First-principles data

[HSE06 + SOC] In0.625Al0.375P/Zn0.375Cd0.625S on Ge(110): valence-band edge of In0.625Al0.375P above that of Zn0.375Cd0.625S = 0.918 eV, computed Eg(In0.625Al0.375P) = 2.075 eV, computed Eg(Zn0.375Cd0.625S) = 2.442 eV